First-principles data

TiAuCu2 intermetallic (Fm-3m) | RPA@r2SCAN (remark: doubtful: the cell and its end members may not have kept one structure) | enthalpy of mixing ΔH_mix from the P4/mmm end members AuCu and TiCu: -144.0 meV atom⁻¹